Computed values

compound	symmetry	case	method	electron affinity [eV]
chalcopyrite BeSiAs2	-	(110) surface, 7.5-Å-thick slab	r²SCAN	4.74
WTiO5	Pmn21, No. 31	(100) surface, 5.7-Å-thick slab	revPBE	4.98
Ga3In3S2Se4	Cm, No. 8	free-standing 2D crystal, 1 ML	rev-vdW-DF2	4.57
RbAuO2	Cmcm	(100) surface, 7.1 Å film	HSE06@PBE	2.26